* In₆GaSb₇ (C2/m), indium-site mercury (Hg_{In}) (site 1 of 3), 1 in 18: DFT (PBEsol) density of states within about 0.4 eV of the Fermi level 0.571 states/eV per atom
* HoMn₂Si₂ (I4/mmm): HSE12 density of states within about 0.4 eV of the Fermi level 0.223 states/eV per atom, spin polarisation near the Fermi level -25.84 %, largest spin moment on one atom 4.038 μB
* NpAl4 (Imma): DFT (r2SCAN) (remark: not the ground state) density of states within about 0.4 eV of the Fermi level 0.522 states/eV per atom, spin polarisation near the Fermi level 26.69 %, largest spin moment on one atom 3.702 μB
* gamma-titanium aluminide (P4/mmm), titanium-site zirconium (Zr_{Ti}), 1 in 16: hybrid DFT (HSE06) density of states within about 0.4 eV of the Fermi level 0.604 states/eV per atom